Calculated properties

Crystal & Space group & Case & Functional & Result \\
\hline
H$_{2}$KO$_{3}$PS & Cm & +2% biaxial strain in the (001) plane & LAK & calculated band gap 5.1 eV \\
As$_{4}$Lu$_{3}$Zr & Cmmm & on the lattice of Y3ZrAs4 & DFT-r2SCAN & bulk modulus 76 GPa \\